{"compound": "monoclinic MnFeS2O8", "space_group": "C2/m", "system": "1 + 1 superlattice", "method": "PBE+U", "remark": "doubtful", "electron effective mass [m_e]": 7.18}
{"compound": "AgTaO3", "space_group": "R-3c", "method": "LAK", "electron effective mass [m_e]": 0.50}
{"compound": "Cs2AgBi", "space_group": "Cmcm", "method": "GGA-PBE", "electron effective mass [m_e]": 0.19}
{"compound": "orthorhombic InAlAs2 (indium aluminum arsenide)", "space_group": "Pmc21", "method": "vdW-DF-C09", "electron effective mass [m_e]": 0.06}
{"compound": "orthorhombic CdMgZn2Se2S2", "space_group": "Cmm2", "system": "1 + 1 superlattice", "method": "GLLB-SC", "electron effective mass [m_e]": 0.18}
{"compound": "monoclinic YTaO4 (yttrium tantalum oxide)", "space_group": "P21", "method": "PW91", "electron effective mass [m_e]": 1.60}
{"compound": "orthorhombic Li2AgAuPd2O4", "space_group": "Pmm2", "system": "1 + 1 superlattice", "method": "LDA", "electron effective mass [m_e]": 0.71}
{"compound": "LaGaO3", "space_group": "Pm-3m", "method": "GGA-PBEsol", "electron effective mass [m_e]": 0.56}